Computed values

## SiOCH model surface of methylated a-SiO2 (2.8 Si-CH3/nm², 1.4 OH/nm²), reaction O-H* + Ru(EtCp)2 → O-Ru(EtCp)* + EtCpH (Ru(EtCp)2 = bis(ethylcyclopentadienyl)ruthenium) at a full inhibitor layer of butyl(dimethylamino)dimethylsilane (bound by SiMe2(nBu)(NMe2) + H* → SiC6H15* + C2H7N; 0.7 per nm²), 1.45 nm² cell
r2SCAN+rVV10 results
remark: one patch of a glass that a learned potential made; the slab may have a lower form
transition-state H–C distance (reacting atoms): 1.34 Å
transition-state Ru–O distance (reacting atoms): 2.15 Å
transition-state O–H distance (reacting atoms): 1.28 Å
minimum reacting Ru-C separation at the transition state among 5: 2.30 Å
largest of 5 reacting Ru–C interatomic distances at the saddle point: 3.12 Å